Simulation summary

Task: estimate the RPA@r2SCAN result for NbNiSi (space group Pnma).
Answer: formation energy -0.7 eV/atom

Task: estimate the PET-MAD-S 1.6+D3(BJ) (machine-learned potential) result for Rb2CuRhF6 (space group Fm-3m).
Answer: formation energy -2.3 eV/atom

Task: estimate the GGA-PBEsol result for RuPd$_{3}$Ir$_{2}$Si$_{3}$ (space group Cm).
Answer: formation energy -0.5 eV/atom

Task: estimate the GGA-PBEsol result for CaLaLiIn (space group P-43m).
Answer: formation energy -0.3 eV/atom

Task: estimate the SevenNet-l3i5 (machine-learned potential) result for Li$_{3}$NpO$_{4}$ (space group Fmmm).
Answer: formation energy -2.5 eV/atom

Task: estimate the rVV10 result for WPtSe$_{2}$Te$_{2}$ (space group P-3m1).
Answer: formation energy -0.1 eV/atom

Task: estimate the MACE-MPA-0 (machine-learned potential) result for Pd$_{6}$Cd (space group R-3).
Answer: formation energy -0.1 eV/atom

Task: estimate the GGA-PBEsol result for V$_{4}$AuAlB$_{2}$ (space group P-6m2).
Answer: formation energy -0.3 eV/atom

Q: What does r2SCAN+SOC give for SrLaRu$_{2}$Si$_{2}$ (space group P4mm)?
A: The formation energy is -0.7 eV/atom.

Q: What does revTPSS give for LaScOTe$_{2}$ (space group P4/nmm)?
A: The formation energy is -2.1 eV/atom.

Task: estimate the r²SCAN result for AgAuBr4 (space group C2/m) (remark: doubtful: it includes the strain energy of another functional's geometry).
Answer: formation energy -0.4 eV/atom

Task: estimate the r²SCAN result for Pb$_{2}$Sn$_{2}$MgSe$_{5}$ (space group R3m).
Answer: formation energy -0.7 eV/atom

Task: estimate the GGA-PBEsol result for Y$_{3}$Co$_{2}$In$_{4}$ (space group P-6).
Answer: formation energy -0.4 eV/atom

Q: What does TPSS give for BeCuGaSe3 (space group Cc) (remark: doubtful: it includes the strain energy of another functional's geometry)?
A: The formation energy is -0.5 eV/atom.

Q: What does BLYP give for CoPtNi$_{2}$Si$_{4}$ (space group Pm) (remark: doubtful: it includes the strain energy of another functional's geometry)?
A: The formation energy is -0.3 eV/atom.

Task: estimate the r²SCAN result for Sr$_{2}$NiPdS$_{4}$ (space group C2/m).
Answer: formation energy -1.4 eV/atom